A 2D slab of TiPO3 was studied in DFT (PBEsol), where its electronic density of states at the Fermi level N(EF) equals 0.323 states/eV per atom, its spin polarization P close to the Fermi level equals -66.03 % and its maximum atom-resolved spin moment equals 0.596 μB.

Within DFT (PBEsol), monoclinic Fe3Co2Ni2 in Cm (+3% biaxial strain in the (010) plane) is found to have an electronic density of states at the Fermi level N(EF) of 1.158 states/eV per atom, a spin polarization P close to the Fermi level of -71.05 %, a maximum atom-resolved spin moment of 2.656 μB, a strain energy of 21.85 meV/atom and an average in-plane stress (σxx + σyy)/2 (tensile > 0) of 9.784 GPa.

Within GFN1-xTB (tight binding), hexagonal NbMoS4 in P-6m2 (+1% biaxial strain in the (0001) plane) is found to have an electronic density of states at the Fermi level N(EF) of 0.963 states/eV per atom, a strain energy of 1.935 meV/atom and an average in-plane stress (σxx + σyy)/2 (tensile > 0) of 1.622 GPa.

Within LAK, orthorhombic PdNiGe2 in Pmn21 is found to have an electronic density of states at the Fermi level N(EF) of 0.275 states/eV per atom.

orthorhombic VRuO4 in Cmmm was studied in vdW-DF-cx, where its electronic density of states at the Fermi level N(EF) equals 0.607 states/eV per atom.

Within r2SCAN meta-GGA, cubic RuSi2 in Fm-3m is found to have an electronic density of states at the Fermi level N(EF) of 0.807 states/eV per atom.

Within DFT (PBEsol), PdPtGeSi in Pm (at 5 GPa) is found to have an electronic density of states at the Fermi level N(EF) of 0.253 states/eV per atom.

rhombohedral ReSeTe in R3m was studied in DFT-LDA, where its electronic density of states at the Fermi level N(EF) equals 0.825 states/eV per atom and its average electron speed at the Fermi level equals 3.387 10⁵ m/s.

IrCuAl in P3m1 (on the lattice of CoCuAl) was studied in DFT (PBE), where its electronic density of states at the Fermi level N(EF) equals 0.448 states/eV per atom and its average electron speed at the Fermi level equals 5.819 10⁵ m/s.

cubic FeCoZnSi in F-43m (at 6 GPa) was studied in DFT (PBE), where its electronic density of states at the Fermi level N(EF) equals 1.235 states/eV per atom, its average electron speed at the Fermi level equals 2.149 10⁵ m/s, its spin polarization P close to the Fermi level equals -68.97 % and its maximum atom-resolved spin moment equals 2.342 μB.

hexagonal AlB2 (aluminium diboride) in P6/mmm (on the lattice of MgB2) was studied in DFT (PBE), where its electronic density of states at the Fermi level N(EF) equals 0.143 states/eV per atom.

Within DFT (PBEsol), cubic Bi (elemental bismuth) in Im-3m is found to have an electronic density of states at the Fermi level N(EF) of 0.645 states/eV per atom and an average electron speed at the Fermi level of 13.74 10⁵ m/s.

tetragonal Ca2TiMoO6 in P4/mmm (on the lattice of Ca2TiMnO6) was studied in DFT (PBEsol), where its electronic density of states at the Fermi level N(EF) equals 0.240 states/eV per atom.

Within DFT (PBE), orthorhombic CoNi2Si6 in Immm (+1.5% biaxial strain in the (001) plane) is found to have an electronic density of states at the Fermi level N(EF) of 0.153 states/eV per atom.

Within RPBE, a 2D slab of MnFeBr4 is found to have an electronic density of states at the Fermi level N(EF) of 0.840 states/eV per atom, a spin polarization P close to the Fermi level of -100 % and a maximum atom-resolved spin moment of 4.355 μB.

orthorhombic WMn in Cmmm was studied in rSCAN, where its electronic density of states at the Fermi level N(EF) equals 0.876 states/eV per atom, its average electron speed at the Fermi level equals 4.515 10⁵ m/s, its spin polarization P close to the Fermi level equals -7.25 % and its maximum atom-resolved spin moment equals 2.581 μB.

Within r2SCAN meta-GGA, tetragonal Ti2Fe4SnC in P4/mmm is found to have an electronic density of states at the Fermi level N(EF) of 0.057 states/eV per atom.

Within DFT-LDA, orthorhombic Rb2VPAs in Immm (at 1.5 GPa) is found to have an electronic density of states at the Fermi level N(EF) of 0.408 states/eV per atom, a spin polarization P close to the Fermi level of 31.45 % and a maximum atom-resolved spin moment of 2.011 μB.

Within DFT (PBE), Pb2CGe in R3m is found to have an electronic density of states at the Fermi level N(EF) of 0.273 states/eV per atom and an average electron speed at the Fermi level of 7.600 10⁵ m/s.

Within WC, PtBi4 in P4/nbm (+1.8% shear strain between [110] and [001]) (remark: doubtful) is found to have an electronic density of states at the Fermi level N(EF) of 0.464 states/eV per atom.

trigonal TaV2MoCN3 in P3m1 (+2.4% biaxial strain in the (0001) plane, other dimensions held) was studied in DFT (PBEsol), where its electronic density of states at the Fermi level N(EF) equals 0.293 states/eV per atom.

Within DFT (PBE), monoclinic CoIr3Si4 in Pm (on the lattice of CoNi3Si4) is found to have an electronic density of states at the Fermi level N(EF) of 0.453 states/eV per atom.

Within DFT (PBE), orthorhombic NbMoO4 in Cmmm is found to have an electronic density of states at the Fermi level N(EF) of 0.571 states/eV per atom.

rock-salt TaC in Fm-3m was studied in DFT (PBEsol), where its electronic density of states at the Fermi level N(EF) equals 0.319 states/eV per atom and its average electron speed at the Fermi level equals 9.663 10⁵ m/s.

Within DFT (PBEsol), rhombohedral TlGaNP in R3m (at 3 GPa) is found to have an electronic density of states at the Fermi level N(EF) of 0.381 states/eV per atom.

tetragonal BaNi2As2 was studied in r2SCAN meta-GGA, where its electronic density of states at the Fermi level N(EF) equals 0.724 states/eV per atom.

Within DFT-LDA, tetragonal CrReO6 in P4/mmm (at 5 GPa) is found to have an electronic density of states at the Fermi level N(EF) of 0.306 states/eV per atom.

WC-type hafnium(III) nitride was studied in AM05, where its electronic density of states at the Fermi level N(EF) equals 0.885 states/eV per atom and its average electron speed at the Fermi level equals 3.205 10⁵ m/s.

Within r2SCAN meta-GGA, monoclinic Mg3Al4 in C2/m (+2% biaxial strain in the (001) plane, other dimensions held) is found to have an electronic density of states at the Fermi level N(EF) of 0.368 states/eV per atom.

Mn2NiSn in Ama2 was studied in LAK, where its electronic density of states at the Fermi level N(EF) equals 0.753 states/eV per atom, its spin polarization P close to the Fermi level equals -47.07 % and its maximum atom-resolved spin moment equals 3.645 μB.

Within r2SCAN meta-GGA, hexagonal Mg6BSi2 in P-62m (on the lattice of Ti6BSi2) is found to have an electronic density of states at the Fermi level N(EF) of 0.250 states/eV per atom.

tetragonal NiSi2 (nickel disilicide) in I4/mmm was studied in DFT (PBE), where its electronic density of states at the Fermi level N(EF) equals 0.572 states/eV per atom, its average electron speed at the Fermi level equals 6.241 10⁵ m/s and its energy relative to the fluorite phase equals 364.1 meV/atom.